{"compound": "PbHgSn2Se4", "space_group": "No. 47", "method": "PBEsol", "lowest optical phonon at the zone centre (negative if imaginary) [cm⁻¹]": -27.30}
{"compound": "AlBiO3", "space_group": "No. 12", "system": "+2% biaxial strain in (001), no Poisson relaxation", "method": "HSE06", "lowest optical phonon at the zone centre (negative if imaginary) [cm⁻¹]": 69.07}
{"compound": "ScHfP2", "space_group": "No. 123", "method": "PBEsol", "lowest optical phonon at the zone centre (negative if imaginary) [cm⁻¹]": 123.0, "resistivity from phonons at 300 K (in the basal plane) [μΩ cm]": 16.36, "resistivity from phonons at 300 K (along c) [μΩ cm]": 13.65, "electron-phonon coupling constant λ": 0.345, "electrons' mean free path at 300 K [nm]": 8.812}
{"compound": "tetragonal TaNi3", "system": "-3.6% biaxial strain in (001), no Poisson relaxation", "method": "PBEsol", "lowest optical phonon at the zone centre (negative if imaginary) [cm⁻¹]": 176.5}
{"compound": "L12 CoPd3", "method": "HSEsol", "lowest optical phonon at the zone centre (negative if imaginary) [cm⁻¹]": 132.1}
{"compound": "Yb6NbO12", "space_group": "No. 148", "system": "same cell size and shape as Y6NbO12", "method": "r²SCAN", "lowest optical phonon at the zone centre (negative if imaginary) [cm⁻¹]": 85.77}
{"compound": "Ca4SeTe3", "space_group": "Cmmm", "system": "+3% uniaxial strain along [010]", "method": "PBEsol", "lowest optical phonon at the zone centre (negative if imaginary) [cm⁻¹]": 59.11, "mean electronic relative permittivity": 6.592, "long-wavelength refractive index (mean over directions)": 2.567}
{"compound": "Mo2GaC MAX phase", "space_group": "No. 194", "system": "+2% biaxial strain in (0001), no Poisson relaxation", "method": "PBEsol", "lowest optical phonon at the zone centre (negative if imaginary) [cm⁻¹]": 75.86}